First-principles data

Al5PAsSb3 (Imm2) (at 2 GPa) was studied in DFT-PBEsol (remark: doubtful), where its static k value equals 12.
Within DFT-PBEsol, La₂Co₅NiCu₄ (Cmmm) is found to have a density of states N(E) averaged over approximately EF ± 0.4 eV of 0.976 states/eV per atom, a spin polarization near the Fermi level of -52.78 %, a max. atomic spin moment ms of 1.340 μ_B and a mixing enthalpy with respect to P6/mmm LaNi₃Cu₂ and P6/mmm LaCo₃Cu₂ of 12.50 meV/atom.